Computed values

Crystal, Space group, System, Functional, Remark, Conductance per unit width in the ballistic limit (Fermi energy shifted by -0.2 eV) [G₀/nm], Conductance per unit width in the ballistic limit (Fermi energy shifted by -0.1 eV) [G₀/nm], Conductance per unit width in the ballistic limit (Fermi energy shifted by +0.1 eV) [G₀/nm], Conductance per unit width in the ballistic limit (Fermi energy shifted by +0.2 eV) [G₀/nm]
nickel monosilicide, "Pnma, No. 62", "freestanding (001) thin film (t = 0.84 nm), 12 atomic layers, both faces Si-terminated and cut 0.59 Å above the next Ni layer, with 5.9 N atoms/nm² adsorbed in an ordered layer on the top face, 300 K, current along [010]", RPBE on rescaled r2SCAN geometries, not checked against measurements, 7.32, 7.23, 7.14, 6.83
rhodium, "Fm-3m, No. 225", "freestanding (110) thin film (t = 0.67 nm), 5 atomic layers, with 9.8 N atoms/nm² adsorbed in an ordered layer on the top face, 300 K, current along [001]", r2SCAN meta-GGA, "not checked against measurements; magnetic here, unlike the bulk, perhaps spuriously; functionals differ widely on its moments", 9.38, 9.47, 10.0, 8.44